Calculated properties

r2SCAN run on β-carborundum, Cu substitutional on Si (CuSi), neutral defect with 3 unpaired electrons finished: distance from Cu to C (the 4 nearest C) = 2.01 Å, stretching force constant between Cu and C (the 4 nearest C) = 4.2 eV/Å²